Calculated properties

- LiSrSb (Pnma): PBE density 4.33 g/cm³, energy above competing phases -80 meV/atom, cohesive energy 2.94 eV/atom
- RuMnLaO6 (P312, No. 149): r2SCAN theoretical band gap 1.30 eV
- Rb3SeS2 (P31m, No. 157): r²SCAN+rVV10 net magnetic moment 0.00 μB/atom
- V2CrO6 (P42/mnm, No. 136): r²SCAN+U largest atomic moment 2.30 μB, magnetisation 0.53 T, size of the spin polarisation at Fermi level 100 %, lead of parallel spins over the best other order 34 meV per magnetic atom
- HoNbBS (P63mc): PBE formation energy -0.92 eV/atom
- BaLuAuSe3 (Cmcm): HSE06 theoretical band gap 1.97 eV
- barium monogermanide (BaGe) (Cmcm, No. 63): PBE net magnetic moment 0.00 μB/atom
- CuAc2CsSe4 (P21/m, No. 11): r²SCAN+rVV10 theoretical least direct gap 1.74 eV
- TiFe11Ni12O32 (R-3m, No. 166): r²SCAN+U volume 10.3 Å³/atom
- TmScTeS2 (Imm2): r2SCAN density 4.98 g/cm³, energy above competing phases 20 meV/atom
- VO2 (Pmn21): PBE+U density 4.53 g/cm³; vs experiment: VO2 (monoclinic, P21/c): density 4.65 g/cm³ (X-ray density)
- CsTaSe3 (P63mc): r2SCAN density 5.79 g/cm³, energy above competing phases 6 meV/atom, cohesive energy 4.42 eV/atom